Computed values

Within PBE+D3(BJ), Ta<sub>2</sub>W<sub>2</sub>SSe<sub>7</sub> in P3m1 is found to have a density of states within about 0.4 eV of the Fermi level of 0.353 states/eV per atom.

Within revPBE, PdPt<sub>2</sub>Te<sub>3</sub> in Cmc2<sub>1</sub> (-1% biaxial strain in the (001) plane) is found to have a density of states within about 0.4 eV of the Fermi level of 0.533 states/eV per atom.

Ti3Mo3Al2C4 in P-3m1 (at 8 GPa) was studied in AM05 (remark: doubtful: the average over energy may be far from the value at the Fermi level itself, and can even change the other way), where its density of states within about 0.4 eV of the Fermi level equals 0.434 states/eV per atom.

Within DFT-PBE, TaWS<sub>4</sub> in Cm (+2.4% uniaxial strain along [100]) (remark: doubtful: the average over energy may be far from the value at the Fermi level itself, and can even change the other way) is found to have a density of states within about 0.4 eV of the Fermi level of 0.316 states/eV per atom.